According to MACE-MPA-0+D3(BJ) (machine-learned potential), MgCdS2 (Cm, monoclinic) has a G_VRH of 16.00 GPa, a VRH Young's modulus of 44.02 GPa, a Poisson's ratio νH in the Hill approximation of 0.376, a polycrystalline longitudinal elastic wave velocity vl of 4.784 km/s, a speed of sound (shear waves, polycrystal) of 2.135 km/s and a θD from the mean sound velocity of 249.5 K.
At the r2SCAN level, F_O (4-fold site) in KVS2O8 (R-3, rhombohedral) (sublattice concentration 1/32) shows a net spin magnetisation per cell of 9 Bohr magnetons and a largest local magnetic moment (spin contribution) of 1.916 Bohr magnetons.
At the HISS level, the (110) face of TiNbO4 (I4_1md, tetragonal) (9.4-Å-thick slab) (remark: doubtful: this k-mesh is coarse for a metal) shows an E_vac − E_CBM of 4.07 eV.
At the r2SCAN level, Y2RuIn3 (P63/mmc) shows an average volume per atom of 22.5 Å^3/atom.
At the HSE06 level, a film, in (001) orientation, of Mg3PtPd (~9 Å thick ({110} of the parent tetragonal lattice), outermost Mg replaced by Ag) shows a work function φ of 4.46 eV.
According to PBEsol, a film, in (10-10) orientation, of CoPd (thickness ≈ 9 Å, indexed as {211} in the underlying cubic cell, Cu substituted for the outermost Pd) has a mean distance to the closest neighbouring atom of 2.460 Å, a thickness between the outermost atoms of 8.210 Å and a distance from a substituent to the closest unsubstituted atom of the slab of 2.511 Å.
At the rev-vdW-DF2 level, SiTeS (C2) shows an average volume per atom of 29.9 Å^3/atom.
According to r2SCAN+SOC, Sn_Zr in Zr2S (P6_3/mmc, hexagonal) (sublattice concentration 1/16) has a substitution energy E_sub of 1.12 eV.
At the r2SCAN level, neutral Ti_Ta in TiTaAlN (P-6m2, hexagonal) (supercell of 32 atoms) shows an average outward displacement of the defect's nearest neighbors of -0.025 Å and a largest host-atom relaxation distance of 0.028 Å.
At the MACE-MPA-0 (machine-learned potential) level, the (001) face of PtCu5Zn6 (Immm, orthorhombic) (17.2-Å-thick slab) shows a surface energy σ of 1.20 J/m^2.
At the r2SCAN+D3(BJ) level, SnGeBi4Se8 (Cm) shows an average interlayer spacing of 13.44 Å.
According to DD-r2SCANH, I_Se (6-fold site) in CsGaSe2 (C2, monoclinic) (sublattice concentration 1/16) has a theoretical energy gap between occupied and unoccupied states of 2.343 eV, a net spin magnetisation per cell of 1 Bohr magnetons and a largest local magnetic moment (spin contribution) of 0.283 Bohr magnetons.
According to PBEsol, a film, in (100) orientation, of Cs3Rb2I5 (thickness ≈ 8 Å, indexed as {211} in the underlying cubic cell, Na substituted for the outermost Cs) has an ionization potential (IP) of 5.82 eV.
According to PBEsol, the (101) face of BaRh2Ge2 (I4/mmm, tetragonal) (7.9-Å-thick slab) has a work function φ of 3.97 eV.
At the r2SCAN level, neutral V_S (site 6 of 6) in Cd4Hg3S6Se (R3m, rhombohedral) (supercell of 42 atoms) shows a theoretical energy gap between occupied and unoccupied states of 0.069 eV.
At the BLYP level, NiAg2CuIr3 (Cm, monoclinic) shows a mean density of states in a window of roughly ±0.4 eV centred on EF of 1.070 states/eV per atom.